First-principles data

| compound | symmetry | system | method | remark | result |
|---|---|---|---|---|---|
| HgBe6Te7 | I-4m2 | - | GGA-PBEsol | - | formation energy from the elements -0.29 eV atom⁻¹ |
| CrGa | P21 | on the lattice of CrSn | r²SCAN | - | mean nearest-neighbor separation 2.709 Å; mean distance between the gallium site and the 13 closest atoms 3.115 Å |
| chalcopyrite AgInSe2 | I-42d | +0.5% biaxial strain in the (110) plane | r²SCAN | - | energy difference ΔE with respect to the unstrained lattice 0.299 meV per atom; ⟨σ∥⟩ (tension positive) 0.358 GPa |
| ordered Cd0.8Zn0.2S | I-4m2 | -1.6% isotropic strain within the (001) plane | r²SCAN | - | volume 23.9 Å^3/atom |
| hafnium monosilicide | F-43m | - | HSE | - | calculated direct band gap 0.536 eV |
| LiAgB2S4 | I-4 | shear strain of +1.12% between the [110] and [001] directions | HSE | - | CBM effective mass 0.42 mₑ |
| K2PdH3Cl | Amm2 | - | PET-MAD-S 1.6 (machine-learned potential) | - | lowest zone-center optical phonon frequency (negative if imaginary) 88.00 cm-1 |
| Sr4In6O12S | I-43m | - | mBJ | - | calculated direct band gap 3.681 eV |
| Mn3Fe3PtCo | P4mm | - | GGA-PBEsol | doubtful | a-axis length 3.534 Å; length of lattice vector c 7.088 Å; ρ_calc 11.00 g/cm3; mean nearest-neighbor separation 2.438 Å; smallest first-neighbour distance of iron 2.438 Å; maximum first-shell bond length around iron 2.592 Å |
| TaMoRu2Ni2Si6 | Cm | - | BEEF-vdW | - | DOS near EF (about ±0.4 eV) 0.449 states/eV per atom |
| LuScTl2Se4 | P2/m | - | GGA-PBEsol | - | polycrystalline transverse sound velocity 1.935 km s⁻¹; ΘD (elastic) 216.2 K |
| Sr6AlInO2 | Fm-3m | - | r²SCAN-L | - | DOS near EF (about ±0.2 eV) 0.909 states/eV per atom |